Formula	Case	Functional	Remark	¹⁷O quadrupolar coupling constant C_Q [MHz]
a-InGaZnO4 at a low density of 5.24 g/cm³	O atom (bonded to 1 In and 2 Ga; 2.54 Å from the defect) at an O vacancy (charge +2; the missing O was bonded to 2 Ga and 1 Zn; nearest metals Zn at 2.8 Å, Ga at 3.0 Å, Ga at 3.1 Å, Ga at 3.1 Å and Zn at 3.1 Å)	HSE06 on r2SCAN geometries	such values missed their lab check; a learned potential made the glass; includes a lasting rearrangement of the glass	4.31